{"formula": "Cs2FeBrF6", "sg": "I4/mmm, no. 139", "case": "-2.4% [110] uniaxial strain", "xc": "DFT-r2SCAN", "lattice parameter along the a axis [Å]": 6.972, "lattice parameter c [Å]": 8.074, "density [g cm⁻³]": 4.364, "mean distance to the closest neighbouring atom [Å]": 2.182, "shortest Cs nearest-neighbour distance [Å]": 3.215, "longest Cs bond length in the first coordination shell [Å]": 3.486}
{"formula": "Ni5Au", "sg": "P4/mmm, no. 123", "xc": "DFT-HSE06", "remark": "doubtful", "V/N [A^3/atom]": 12.4}